| crystal | case | functional | remark | result |
|---|---|---|---|---|
| bare wurtzite ZnO(10-10) | surface Zn atom (bonded to 3 O, and to C of the adsorbate; 0.3 Å above the adsorbate-free surface's top heavy atom) beside the adsorbed product of the step AlMe2(OiPr) → AlMe(OiPr)* + Me*, coverage 0.75 per nm² | PBEsol ΔSCF on r²SCAN+rVV10 geometries | its lab check passed, but had no case like this; its calibration, in a metal, may not carry over; the product may have lower forms | Zn 2p3/2 BE (vs. E_vac of the adsorbate-free surface, one-point calibration to experiment) 1025.99 eV |
| (0001)-oriented LaF₃ surface | ligand transfer F* + BCl3 → Cl* + BFCl2, which hands Cl to a top La atom (originally bonded to 9 F), periodic surface cell, 1.33 nm² in area | r²SCAN+rVV10 | this method missed its lab check on barriers; a more strongly bound state lies off this path | overall energy barrier, desorption included (largest energy rise from any state to any later state) 0.56 eV |